Calculations on a Zn atom (bonded to 4 O; 2.60 Å from the defect) at interstitial H (charge -1; as a hydroxyl; nearest metals Zn at 2.6 Å, In at 2.7 Å, In at 2.7 Å, In at 2.7 Å and In at 2.9 Å) in InGaZnO₄ (amorphous, quench rate = 270 K/ps) with r2SCAN (remark: such values missed their lab check; a learned potential made the glass; it may ionize in a larger cell; metals trap two of the electrons, and in HSE06 such forms are almost never as stable as charge +1) yield a QCC C_Q for Zn-67 of 28.9 MHz and an asymmetry parameter of the nuclear quadrupole interaction of 0.38.